Calculated properties

Formula & Symmetry & System & Theory & Remark & Result \\
\hline
LuSb2O4Cl & P4/mmm & - & HISS & - & calculated widest gap near the Fermi level 2.260 eV; calculated gap between filled and empty levels 2.260 eV \\
alpha-CaB2H8 & Fddd & neutral H vacancy (site 1 of 2), 44-atom cell, from the pure elements & SevenNet-l3i5 (machine-learned potential) & - & formation energy 1.29 eV \\
MgAg3In3 & - & (0001) film, about 11 Å thick (on the ordered crystal's own axes) & HSE & doubtful: this k-mesh is coarse for a metal & work function 3.89 eV \\
Cs$_2$SnCl$_4$Br$_2$ & I4/mmm, #139 & - & GGA-PBEsol & - & elastic constant C33 15.70 GPa; elastic constant C44 7.44 GPa; Poisson's ratio (Hill average) 0.263; longitudinal speed of sound in a polycrystal 2.204 km/s; transverse speed of sound in a polycrystal 1.249 km/s; elastic Debye temperature 129.8 K \\